Computed values

At the r2SCAN+rVV10//rev-vdW-DF2 level, the dissociation of adsorbed MoOF4 into adsorbed MoOF3 and F on F-precovered Mo(110) (10.7 F atoms per nm²) (1.12 nm² cell) (remark: the same calculation in rev-vdW-DF2 missed its lab check on clean surfaces' barriers; the layer rearranges into a higher form than its reference, and a lower one may exist; an adsorbed state may be short-lived; the layer has a lower arrangement that the search missed) shows an E_a from the adsorbed reactant of 0.11 eV.
According to transition-state theory with Eckart tunneling on ωB97M-V//ωB97X-D3(BJ), the vapor-phase conversion of HfI4 and GeH4 into HfHI3 and GeH3I by exchange of ligands (remark: not checked against measurements) has a common logarithm of the high-pressure limiting rate coefficient in cm³ molecule⁻¹ s⁻¹ at 100 °C of -31.1, a common logarithm of the high-pressure limiting rate coefficient in cm³ molecule⁻¹ s⁻¹ at 200 °C of -27.3, a common logarithm of the high-pressure limiting rate coefficient in cm³ molecule⁻¹ s⁻¹ at 300 °C of -24.9 and a common logarithm of the high-pressure limiting rate coefficient in cm³ molecule⁻¹ s⁻¹ at 400 °C of -23.1.
According to binary-encounter-Bethe (BEB) theory on G0W0 levels//ωB97X-D3(BJ), gaseous YCl3(PMe3) (name: trichloro(trimethylphosphine)yttrium) (remark: not checked against measurements) has a total electron-impact ionization cross section at 12 eV of 0.876 Å², a total electron-impact ionization cross section at 15 eV of 4.71 Å², a total electron-impact ionization cross section at 20 eV of 11.4 Å², a total electron-impact ionization cross section at 30 eV of 20.3 Å², a total electron-impact ionization cross section at 50 eV of 27.0 Å² and a total electron-impact ionization cross section at 70 eV of 27.9 Å².
At the PBEsol ΔSCF on HSE06 geometries level, a Si atom (bonded to 1 N at 1.78 Å and 3 C at 1.91 to 1.94 Å; bonded to the added N; 1.3 Å into the 4H-SiC from the interface at the C face (000-1) of 4H-SiC) at a C dangling bond (backed by three Si) with N in place of the C (charge 0; 0.9 Å into the 4H-SiC from the interface at the C face (000-1) of 4H-SiC) in a stack of 4H-SiC slab with SiO2-covered polar surfaces (remark: atoms' shifts narrowly missed their lab check; one small model of the interface; the frozen core made Si's shifts 12% too large in test molecules) shows a XPS binding-energy shift of Si 2p from the same atom's defect-free value of 0.42 eV, a Si 2p ΔBE, initial-state part (with defect minus without, same atom) of 0.38 eV and a final-state term of ΔE_B(Si 2p) relative to the same atom in the defect-free model of 0.04 eV.
According to ωB97X-D3(BJ), gaseous RuH2(C2H5)I(PF3)3 (remark: a species has a lower, rearranged form) has a dipole moment of 2.67 D.
According to HSE06-D3(BJ)//r2SCAN+rVV10 with a CCSD(T) cluster correction, the etch step (*C)3CH + Cl(g) → (*C)3C• + HCl(g) (Cl• taking H) on H-saturated diamond(111) surface with each top C bearing one H (0.88 nm² cell) (remark: not checked against measurements; without the halogen atom's spin-orbit coupling) has a net reaction energy including product desorption, relative to the separated reactants of 0.08 eV.
According to optB88-vdW//rev-vdW-DF2, the reaction MoOBr* → MoBr* + O* on Si-terminated Mo3Si(110) precovered with 8.9 O per nm² (1.35 nm² cell) (remark: the same calculation in rev-vdW-DF2 missed its lab check on clean surfaces' barriers; the layer has a lower arrangement that the search missed; the layer rearranges into a higher form than its reference, and a lower one may exist) has a transition-state destabilization relative to the clean surface, both energies referenced to the gas (positive = less stable) of 0.19 eV.
According to LAK on r2SCAN geometries, an O atom (bonded to 2 In and 1 Ga; to 1 In, 1 Ga and 1 Zn without the defect; 1.93 Å from the defect) at an O vacancy (charge +2; the missing O was bonded to 1 In and 2 Ga; nearest metals In at 1.8 Å, Ga at 2.2 Å, Ga at 2.5 Å, In at 3.2 Å and Ga at 3.5 Å) in amorphous In-Ga-Zn oxide (In:Ga:Zn = 1:4:1) (remark: such values missed their lab check; a learned potential made the glass; includes a lasting rearrangement of the glass) has a ¹⁷O quadrupole coupling C_Q (eQV_zz/h) of 6.53 MHz.
According to a mean-field microkinetic model on RPBE//rev-vdW-DF2 (worse than guessing on published processes), thermal ALD of TiSi on Si-terminated TiSi(210) (axes b < c < a) from TiCpCl3, then Si2H6 (doses: 10 Pa for 2 s then 100 Pa for 10 s, with 5 s purges) (remark: this model missed its lab check; the model has no sink for the precursor's carbon, so any that stays limits growth; some by-products' volatility is assumed; no growth of TiSi, with solid SiC favoured; that may be false, as this functional puts deposition too far uphill) has a net Si loading per cycle at T = 200 °C of 0.00 atoms/nm² and a net Ti loading per cycle at T = 200 °C of 0.00 atoms/nm².
According to r2SCAN molecular dynamics, a recoiling P atom in GaP (F-43m) (bonded to 4 Ga, 144-atom cell at 0 K, kicked along [-0.08 -1 -0.75], 33° from pointing at a bonded neighbour, on a line that passes 0.6 Å from the P atom 3.8 Å ahead, one trajectory after a recoil of 20.6 eV) has an E_kin of the PKA at 4 fs of 19.12 eV, an E_kin of the PKA at 5.03 fs of 18.20 eV, an E_kin of the PKA at 8.32 fs of 14.06 eV, an E_kin of the PKA at 12.14 fs of 10.49 eV, an E_kin of the PKA at 17.69 fs of 11.10 eV and an E_kin of the PKA at 26.01 fs of 9.05 eV.
According to LAK, Lu2Ni2Al (Immm) (remark: not checked against measurements) has a ρ₀λ product along a (constant mean free path approximation) of 9.12 ×10⁻¹⁶ Ω m², a resistivity–mean free path product for transport along b, constant-λ approximation of 29.5 ×10⁻¹⁶ Ω m², a resistivity–mean free path product for transport along c, constant-λ approximation of 13.0 ×10⁻¹⁶ Ω m² and a (ρ₀λ)_avg, average over transport directions, constant mean free path of 13.6 ×10⁻¹⁶ Ω m².
According to r2SCAN+rVV10//rev-vdW-DF2, CH3NCH(ads) on Pt(111) (remark: the same calculation in rev-vdW-DF2 missed its lab check) has a formation energy E_f with respect to gaseous CH4, NH3 and H2 of 1.77 eV.
At the LAK on r2SCAN geometries level, an In atom (bonded to 4 O; to 5 O without the defect; 1.85 Å from the defect) at an O vacancy with one H 2.6 Å away (charge -1; as H on metal; the missing O was bonded to 2 In and 1 Zn; the metals nearest to the vacant site are Zn at 1.7 Å, In at 1.7 Å, In at 1.9 Å, In at 3.2 Å and Zn at 3.7 Å) in amorphous In-Zn oxide (In:Zn = 1:2) (remark: such values missed their lab check, which had only other elements; a learned potential made the glass; metals trap two of the electrons, and in HSE06 such forms are almost never as stable as charge +1) shows a ¹¹⁵In quadrupole coupling C_Q (eQV_zz/h) of -126 MHz.
According to r2SCAN+rVV10, an O vacancy with added N near the interface of amorphous SiO2 on monolayer MoS2 (1.8 Å into the amorphous SiO2 from interface 1) (remark: one site in one model; not checked against measurements) has a ΔE of passivation with a N2 molecular reference at E_F = E_midgap(1L MoS2), negative = exothermic of -0.80 eV and a passivation reaction energy (negative if exothermic) from NH3, releasing 3/2 H2 (Fermi level at mid-gap of monolayer MoS2) of 0.19 eV.
At the r2SCAN+rVV10 level, GaN(10-10) terminated by one F per top Ga and one H per top N, with 4.1 N/nm² substituted by 3 F apiece (0.99 nm² cell) shows an E_VBM − E_vac for the upper half of the slab of -9.34 eV and a LUMO energy of the top half of the slab with respect to the vacuum level of -6.36 eV.
At the LAK on r2SCAN geometries level, an O atom (bonded to 3 In and 1 Ga at 2.04 to 2.29 Å) in non-crystalline In-Ga oxide of metal composition In:Ga = 3:1 (defect-free, quenched sample 7) (remark: such values missed their lab check; a learned potential made the glass) shows a ¹⁷O quadrupole coupling C_Q (eQV_zz/h) of 3.43 MHz.